Computed values

When Ge(Al) (site 1 of 2) in Al₂GaBSb₄ (P3m1, No. 156) (1-in-8 replacement) is calculated with DFT-PBEsol, the substitution energy E_sub is 0.87 eV. When the (100) surface of rutile SnO2 (P42/mnm) (9.5 Å film) is calculated with DFT-PBEsol, the average nearest-neighbor distance is 2.041 angstrom, the height difference between the highest and lowest nuclei in the film is 9.305 angstrom and the shortest interatomic distance is 2.015 angstrom.